First-principles data

crystal	symmetry	theory	result
K3BS3	P21/c	r²SCAN+rVV10	pressure coefficient of the band gap dE_g/dP -51.9 meV/GPa; calculated band-gap deformation potential dE_g/d ln V 0.98 eV; calculated rate of change of the minimum vertical gap with the natural logarithm of volume 0.34 eV; bulk modulus −V(∂P/∂V) 18.8 GPa
KEu(SO₄)₂·H₂O	P2₁/c	DFT-r2SCAN	pressure coefficient of the band gap dE_g/dP 58.3 meV/GPa; calculated band-gap deformation potential dE_g/d ln V -1.50 eV; calculated rate of change of the minimum vertical gap with the natural logarithm of volume -1.50 eV; logarithmic volume derivative of the magnetic moment 0.02; bulk modulus −V(∂P/∂V) 25.8 GPa
Ca₂Cu₃O₅	Cmmm	DFT-r2SCAN	pressure coefficient of the band gap dE_g/dP 0.0 meV/GPa; calculated band-gap deformation potential dE_g/d ln V 0.00 eV; calculated rate of change of the minimum vertical gap with the natural logarithm of volume -0.54 eV; logarithmic volume derivative of the magnetic moment 0.18; bulk modulus −V(∂P/∂V) 112 GPa
CsFe₄HC₁₃O₁₃	Cc	r²SCAN+rVV10	pressure coefficient of the band gap dE_g/dP 9.6 meV/GPa; calculated band-gap deformation potential dE_g/d ln V -0.11 eV; calculated rate of change of the minimum vertical gap with the natural logarithm of volume -0.06 eV; bulk modulus −V(∂P/∂V) 11.6 GPa
Bi₂ZnTiO₆	P4mm	DFT-r2SCAN	pressure coefficient of the band gap dE_g/dP 10.1 meV/GPa; calculated band-gap deformation potential dE_g/d ln V -0.92 eV; calculated rate of change of the minimum vertical gap with the natural logarithm of volume -0.50 eV; bulk modulus −V(∂P/∂V) 91.6 GPa
C₁₆H₈S₄Se₄	P1̄	r²SCAN+rVV10	pressure coefficient of the band gap dE_g/dP -112 meV/GPa; calculated band-gap deformation potential dE_g/d ln V 1.15 eV; calculated rate of change of the minimum vertical gap with the natural logarithm of volume 0.87 eV; bulk modulus −V(∂P/∂V) 10.2 GPa
Ba₂CuZn₂P₃	P6₃/mmc	DFT-r2SCAN	pressure coefficient of the band gap dE_g/dP -25.8 meV/GPa; calculated band-gap deformation potential dE_g/d ln V 1.66 eV; calculated rate of change of the minimum vertical gap with the natural logarithm of volume -2.20 eV; bulk modulus −V(∂P/∂V) 64.4 GPa
BaCa₂P₂	P3̄m1	r²SCAN+rVV10	pressure coefficient of the band gap dE_g/dP -15.9 meV/GPa; calculated band-gap deformation potential dE_g/d ln V 0.68 eV; calculated rate of change of the minimum vertical gap with the natural logarithm of volume 1.02 eV; bulk modulus −V(∂P/∂V) 43.1 GPa
SnCl₄·2H₂O	Pbcn	r²SCAN+rVV10	pressure coefficient of the band gap dE_g/dP -221 meV/GPa; calculated band-gap deformation potential dE_g/d ln V 2.69 eV; calculated rate of change of the minimum vertical gap with the natural logarithm of volume 2.69 eV; bulk modulus −V(∂P/∂V) 12.2 GPa
Tl₃W₂Cl₉	P6₃/mmc	r²SCAN+U+rVV10	pressure coefficient of the band gap dE_g/dP -83.0 meV/GPa; calculated band-gap deformation potential dE_g/d ln V 1.85 eV; calculated rate of change of the minimum vertical gap with the natural logarithm of volume -0.12 eV; logarithmic volume derivative of the magnetic moment 0.25; bulk modulus −V(∂P/∂V) 22.3 GPa
Ba₄CoTa₁₀O₃₀	Imm2	r²SCAN+U	pressure coefficient of the band gap dE_g/dP 12.1 meV/GPa; calculated band-gap deformation potential dE_g/d ln V -2.05 eV; logarithmic volume derivative of the magnetic moment -0.02; bulk modulus −V(∂P/∂V) 169 GPa
AgNi2F6	P42/mnm	r²SCAN+U	pressure coefficient of the band gap dE_g/dP 7.2 meV/GPa; calculated band-gap deformation potential dE_g/d ln V -0.82 eV; calculated rate of change of the minimum vertical gap with the natural logarithm of volume -0.90 eV; logarithmic volume derivative of the magnetic moment 0.09; bulk modulus −V(∂P/∂V) 114 GPa